First-principles data

hexagonal lanthana (P-3m1), Y on the La site next to Y on the La site, charge -1, spin 1/2, about C1 symmetry by PBEsol on HSE06 geometries (remark: the defect's images may have set the spin's place) → total spin-up minus spin-down population of the La atoms 0.51 electrons, total spin-up minus spin-down population of the O atoms 0.44 electrons, total spin-up minus spin-down population of the Y atoms 0.04 electrons
amorphous multicomponent oxide with In, Ga and Zn cations in a mole ratio of 1:4:1, H atom (of a hydroxyl; nearest O at 1.002 and 1.77 Å; its O has Ga at 1.97 Å (which has 4 O), Ga at 2.04 Å (4 O), Zn at 2.09 Å (4 O)) at interstitial H (charge -1; as a hydroxyl; nearest metals Ga at 2.3 Å, Zn at 2.6 Å, Ga at 2.6 Å, In at 2.8 Å and Zn at 2.9 Å) by LAK on r2SCAN geometries (remark: such values missed their lab check, which had only other elements; a learned potential made the glass; metals trap two of the electrons, and in HSE06 such forms are almost never as stable as charge +1; includes a lasting rearrangement of the glass) → ²H quadrupole coupling constant C_Q 0.194 MHz, electric-field-gradient (EFG) asymmetry η 0.06
m-hafnia, Nb on the Hf site next to a missing O atom, charge -2, spin 1/2, on the O site with 4 Hf at a mean 2.20 Å, about C1 symmetry, nucleus: Hf with 6 O at 2.07 to 2.26 Å, 3.14 Å from the atom with the most spin by PBEsol on HSE06 geometries (remark: hardly checked against measurements for such a metal; the isotropic part lacks core polarization) → ¹⁷⁷Hf isotropic hyperfine parameter a_iso -15.9 MHz, axial part (A∥ − A_iso)/2 of the ¹⁷⁷Hf hyperfine tensor -0.87 MHz
a-Ga-Zn-O (cation ratio Ga:Zn = 1:5), O atom (bonded to 1 Ga and 2 Zn; 2.30 Å from the defect) at interstitial H (charge -1; as H on metal; nearest metals Zn at 1.6 Å, Zn at 1.7 Å, Zn at 3.1 Å, Zn at 3.5 Å and Ga at 3.5 Å) by HSE06 on r2SCAN geometries (remark: such values missed their lab check; a learned potential made the glass; usually not the lowest form at this charge; includes a lasting rearrangement of the glass) → ¹⁷O quadrupolar coupling constant C_Q 3.98 MHz
Zn2SnO4 (P4122) with Ti on 6.25% of the Sn sites (7.7×10²⁰ cm⁻³), periodic array of neutral dopants, at the undoped r2SCAN lattice, no spin-orbit coupling by r²SCAN (remark: not checked against measurements) → electron–dopant scattering potential (rms matrix element × cell volume) for states 0.63 Å⁻¹ apart and 1.11 eV from the band edge 57 eV Å³
NbB2 (P6/mmm), Au migration by the vacancy mechanism, on Nb's site, paired with a vacancy of Nb by optB86b-vdW on r2SCAN geometries (remark: not checked against measurements; activation energies built on it missed their lab check) → barrier to migration parallel to the (001) plane 5.61 eV, upper limit on the migration energy for diffusion in all three dimensions 7.93 eV, E_saddle,max (solute hops) − E_min (solute–vacancy pair) 5.61 eV
H–H bond breaking (H2* → 2 H*) on Ru(10-15) at an acac precoverage of 2.4 per nm², 1.69 nm² cell, acac: acetylacetonate by r2SCAN+rVV10//rev-vdW-DF2 (remark: the same calculation in rev-vdW-DF2 missed its lab check on clean surfaces' barriers; it may split as it lands) → activation energy (E_a) relative to the adsorbed reactant state 0.13 eV
uncovered (111) face of rhodium, band of the antisymmetric Rh-N stretch of NH2 bonded to two Rh (2 modes per cell) at the reacting site after the step N2H4 → NH2* + NH2* (N2H4 dissociates at its N-N bond), 1.0 nm² cell by PBEsol (remark: the product may have lower forms) → d_avg of the bonds involved in the stretching mode 2.045 angstrom